crystal & space group & case & theory & remark & result \\
\hline
rutile SnO2 & P42/mnm & interstitial Fe & DD-RSH-CAM & a lower state may be missing; this method missed its lab check on levels & zero-phonon line for hole capture in charge state +2 2.84 eV; reorganisation energy λ for hole capture by a centre of charge +2 1.18 eV; average phonon energy for hole capture in charge state +2 66 meV; lower limit on the Huang–Rhys factor for hole capture by a center of charge +2 17.9; classical activation barrier to radiationless hole capture at a centre of charge +2 0.58 eV; E$_{em}$ (radiative h⁺ capture, initial charge +2) 1.66 eV \\
AlSb & F-43m & interstitial Mo & r²SCAN+rVV10 with HSE06 band edges & a lower state may be missing & ZPL position for electron capture by a center of charge +1 1.18 eV; lattice relaxation energy for electron capture by the +1 charge state 0.13 eV; mean phonon energy ħω for electron capture at q = +1 31 meV; lower-bound Huang-Rhys factor for capture of an electron by the defect with charge +1 4.1; classical NMP barrier (e⁻ capture, initial charge state +1) 2.16 eV; free-to-bound emission linewidth at room temperature (electron capture in charge state +1) 0.20 eV \\
gallium nitride (GaN) & - & vanadium incorporated on the gallium sublattice & DD-RSH-CAM & this method missed its lab check on levels & ZPL position for electron capture by a center of charge +1 1.94 eV; lattice relaxation energy for electron capture by the +1 charge state 0.78 eV; mean phonon energy ħω for electron capture at q = +1 91 meV; lower-bound Huang-Rhys factor for capture of an electron by the defect with charge +1 8.5; classical NMP barrier (e⁻ capture, initial charge state +1) 0.44 eV; luminescence band maximum for radiative capture of an electron by the defect with charge +1 1.17 eV \\
h-BN & P63/mmc & interstitial Cr & r²SCAN+rVV10 with HSE06 band edges & a lower state may be missing; an unsure finite-size correction & ZPL position for electron capture by a center of charge +2 4.08 eV; lattice relaxation energy for electron capture by the +2 charge state 0.82 eV; mean phonon energy ħω for electron capture at q = +2 86 meV; classical NMP barrier (e⁻ capture, initial charge state +2) 3.22 eV; free-to-bound emission linewidth at room temperature (electron capture in charge state +2) 0.65 eV \\
4H-SiC & P6$_3$mc, No. 186 & palladium at an interstitial site & DD-RSH-CAM & a lower state may be missing; this method missed its lab check on levels & ZPL position for electron capture by a center of charge +1 2.28 eV; lattice relaxation energy for electron capture by the +1 charge state 0.45 eV; mean phonon energy ħω for electron capture at q = +1 73 meV; lower-bound Huang-Rhys factor for capture of an electron by the defect with charge +1 6.1; classical NMP barrier (e⁻ capture, initial charge state +1) 1.89 eV; luminescence band maximum for radiative capture of an electron by the defect with charge +1 1.84 eV \\
zinc-blende Ge$_{0.5}$Si$_{0.5}$ & - & selenium incorporated on the germanium sublattice & r²SCAN with HSE06 band edges & - & ZPL position for electron capture by a center of charge +2 0.75 eV \\
GeSi3 & P-4m2 & interstitial P, an ordered alloy & r²SCAN with HSE06 band edges & a lower state may be missing; a charge may not be stable; this method missed its lab check on levels & ZPL position for electron capture by a center of charge +1 0.52 eV; lattice relaxation energy for electron capture by the +1 charge state 0.17 eV; mean phonon energy ħω for electron capture at q = +1 22 meV; classical NMP barrier (e⁻ capture, initial charge state +1) 0.18 eV; free-to-bound emission linewidth at room temperature (electron capture in charge state +1) 0.23 eV \\
orthorhombic ordered Hf$_{0.5}$Zr$_{0.5}$O$_2$ & Cmmm, No. 65 & iron incorporated on the hafnium sublattice & HSE06 hybrid DFT & this method missed its lab check on levels & zero-phonon line for hole capture in charge state -2 3.05 eV; reorganisation energy λ for hole capture by a centre of charge -2 1.07 eV; average phonon energy for hole capture in charge state -2 72 meV; lower limit on the Huang–Rhys factor for hole capture by a center of charge -2 14.9; classical activation barrier to radiationless hole capture at a centre of charge -2 0.92 eV; E$_{em}$ (radiative h⁺ capture, initial charge -2) 1.98 eV \\